[transition-state theory on RPBE with r2SCAN+rVV10's prefactor] a single Ir adatom on Ag(111) under 3% of biaxial tension (remark: not checked against measurements; the search for paths was incomplete; a saddle lies slightly off the traced path; functionals disagree on its spin; the prefactor is assumed, and may be tenfold off; only a scale, as the barrier is under 3 kT): atomic exchange rate per path, adatom with surface atom, at 400 °C = 1.2e+11 s⁻¹
[transition-state theory on PBEsol with r2SCAN+rVV10's prefactor] one adsorbed Al atom on an Nb(100) substrate (remark: the same calculation in r2SCAN+rVV10 missed its lab check on barriers; the prefactor is assumed, and may be tenfold off): atomic exchange rate per path, adatom with surface atom, at 25 °C = 1.1e-09 s⁻¹, atomic exchange rate per path, adatom with surface atom, at 100 °C = 2.6e-05 s⁻¹, atomic exchange rate per path, adatom with surface atom, at 250 °C = 2.6 s⁻¹, atomic exchange rate per path, adatom with surface atom, at 400 °C = 1500 s⁻¹
[transition-state theory on RPBE with r2SCAN+rVV10's prefactor] single Cu adatom on the Al_0.75Ge_0.25 top layer of Al(111) (remark: not checked against measurements; the adatom is metastable, as it's lower once it enters or rearranges the surface; the added element's arrangement is assumed): atomic exchange rate per path, adatom with surface atom, at 25 °C = 1.7e+10 s⁻¹, atomic exchange rate per path, adatom with surface atom, at 100 °C = 4.6e+10 s⁻¹
[transition-state theory on PBEsol with r2SCAN+rVV10's prefactor] one adsorbed Ru atom on an Mo(211) substrate (remark: the same calculation in r2SCAN+rVV10 missed its lab check on barriers; the prefactor is assumed, and may be tenfold off): atomic exchange rate per path, adatom with surface atom, at 25 °C = 2.8e-11 s⁻¹, atomic exchange rate per path, adatom with surface atom, at 100 °C = 1.1e-06 s⁻¹, atomic exchange rate per path, adatom with surface atom, at 250 °C = 0.21 s⁻¹, atomic exchange rate per path, adatom with surface atom, at 400 °C = 180 s⁻¹
[transition-state theory on RPBE with r2SCAN+rVV10's prefactor] a single Mn adatom on Au(100) (remark: the same calculation in r2SCAN+rVV10 missed its lab check on barriers; the prefactor is assumed, and may be tenfold off): atomic exchange rate per path, adatom with surface atom, at 25 °C = 1.3e+11 s⁻¹
[transition-state theory on PBEsol with r2SCAN+rVV10's prefactor] single Co adatom on the Ta_0.75Mo_0.25 top layer of Ta(110) (remark: not checked against measurements; functionals disagree on its spin; the added element's arrangement is assumed; the prefactor is assumed, and may be tenfold off): atomic exchange rate per path, adatom with surface atom, at 25 °C = 2.4e-06 s⁻¹, atomic exchange rate per path, adatom with surface atom, at 100 °C = 0.010 s⁻¹, atomic exchange rate per path, adatom with surface atom, at 250 °C = 140 s⁻¹, atomic exchange rate per path, adatom with surface atom, at 400 °C = 28000 s⁻¹